α-cristobalite SiO2(101) with 4.9 single silanols per nm², N atom (in a molecule with no bond to the surface; bonded to 2 C and Sn) of intact adsorbed Sn(NMe2)4, coverage 0.61 per nm²; HSE06 ΔSCF on r2SCAN+rVV10 geometries (remark: its lab check passed, but had no case like this); binding energy E_b of the nitrogen 1s level with respect to the vacuum level of the surface without adsorbates (calibrated to one measured line): 404.35 eV
In-Ga-Zn oxide (amorphous, 4:1:1 metal atomic ratio), O atom (bonded to 2 In and 1 Ga; to 2 In, 1 Ga and 1 Zn without the defect; 2.84 Å from the defect) at an O vacancy holding one H (charge +1; as H on metal; the missing O was bonded to 1 In and 2 Ga; nearest metals Ga at 1.8 Å, In at 2.3 Å, Ga at 2.7 Å, In at 3.6 Å and In at 3.6 Å); r2SCAN meta-GGA (remark: not checked against measurements; a learned potential made the glass; without the cell's charged background, about 0.2 eV higher per unit of positive charge; with the core hole its sign may differ); initial-state contribution to the O 1s binding energy shift from the average over O atoms in the defect-free film: -0.30 eV; initial-state oxygen 1s core-electron binding energy minus that of the same atom without the defect: -0.19 eV
MoCl5/Mo(321) adsorption system; rev-vdW-DF2 (remark: this method missed its lab check; some starts fell apart, so it may be short-lived); E_ad (negative = bound): -7.03 eV; formation energy, ΔE_form, using solid Mo, HCl gas and H2 gas as references: -7.69 eV
(100)-oriented anatase TiO2/ZrO2 superlattice, 2 and 1 cation planes in turn, stress-free, space group C2/m, the ideal anatase cell's axes; DFT (PBEsol) (remark: not checked against measurements); lattice parameter a: 3.845 angstrom; lattice constant b: 3.851 angstrom; c-axis length: 9.945 angstrom; V/Z: 36.82 Å^3; maximum absolute deviation of the lattice angles α, β, γ from 90°: 0.7 degrees
pristine Ru(0001), ordered monolayer of the carboxylic acid C7H6O2 (R-COOH → RCOO* + ½ H2, R = phenyl); BEEF-vdW on rev-vdW-DF2 geometries (remark: not checked against measurements; a small difference, which magnifies errors); reaction energy per additional molecule as coverage goes from 3.17 to 3.97 nm⁻² (negative if favourable): -1.6 eV; reaction energy per additional molecule as coverage goes from 3.97 to 4.54 nm⁻² (negative if favourable): -0.5 eV
In-Ga-Zn oxide (amorphous, 1:3:6 metal atomic ratio), O atom (bonded to 1 In and 2 Zn at 1.95 to 2.06 Å), quenched structure 3, no defects; r2SCAN with semicore states (remark: such values missed their lab check; a learned potential made the glass); ¹⁷O QCC (C_Q): 3.36 MHz
In-Ga-Zn oxide (amorphous, 5:1:6 metal atomic ratio), hydroxyl's O at interstitial H (charge -1; with two electrons trapped on metals); r2SCAN ΔSCF (remark: a learned potential made the glass; most sites may ionize in a larger cell; some sites aren't minima in HSE06; most sites include a lasting rearrangement of the glass; most sites are probably less stable than at charge +1); intersite spread in the chemical shift of the O 1s photoelectron binding energy (1σ, 16 sites): 0.59 eV
vacant O site with H and F introduced, near the interface of amorphous HfO2 on amorphous InGaZn4O7, 0.6 Å into the a-InGaZn4O7 from interface 1; HISS (remark: one site in one model; not checked against measurements); binding energy (positive if bound) relative to a free H atom and a free F atom (charge +1 before and after): 5.92 eV; binding energy (positive if bound) relative to a free H atom and a free F atom (charge 0 before and after): 7.87 eV